Calculated properties

compound & space group & case & theory & remark & result \\
\hline
beta-Si$_{3}$N$_{4}$ & P6$_{3}$/m & O$_{\mathrm{i}}$–Mg$_{\mathrm{Si}}$, charge -1, spin 1/2, about Cs symmetry, nucleus: Mg with 4 N at 1.91 to 2.22 Å and 1 O at 2.25 Å, part of the defect, 2.25 Å from the atom with the most spin & HSE06 & - & C$_{Q}$(²⁵Mg) 26.8 MHz; EFG asymmetry (V$_{xx}$ − V$_{yy}$)/V$_{zz}$ 0.12; ∫(ρ↑ − ρ↓) dV over the atom's Voronoi cell 0.008 electrons; s contribution to the site's PAW-sphere spin magnetisation -0.001 electrons; net p-electron spin within the atom's projector augmented-wave sphere -0.002 electrons; d contribution to the site's PAW-sphere spin magnetisation 0.002 electrons \\
MgO & - & Sc$_{\mathrm{Mg}}$–Sc$_{\mathrm{Mg}}$, charge 0, spin 1, about D2h symmetry, nucleus: Mg with 6 O at 2.08 to 2.15 Å, 2.95 Å from the atom with the most spin, mean of 4 alike & DD-PBE0 on HSE06 geometries & - & C$_{Q}$(²⁵Mg) -1.12 MHz; ∫(ρ↑ − ρ↓) dV over the atom's Voronoi cell 0.022 electrons \\
C & Fd-3m & Be on C's site next to Mg on C's site, charge +1, spin 1/2, about Cs symmetry, nucleus: Mg with 1 Be at 1.91 Å and 8 C at 2.02 to 2.58 Å, part of the defect, 2.02 Å from the atom with the most spin & DD-PBE0 on HSE06 geometries & - & C$_{Q}$(²⁵Mg) -17.1 MHz; ∫(ρ↑ − ρ↓) dV over the atom's Voronoi cell 0.053 electrons \\
alpha-quartz SiO$_{2}$ & P3$_{2}$21 & Cu$_{\mathrm{i}}$–Mg$_{\mathrm{Si}}$, charge +2, spin 3/2, about C1 symmetry, nucleus: Mg with 4 O at 1.91 to 1.95 Å, part of the defect, 1.95 Å from the atom with the most spin & r2SCAN on HSE06 geometries & the sign means little, as η is near 1 & C$_{Q}$(²⁵Mg) -7.09 MHz \\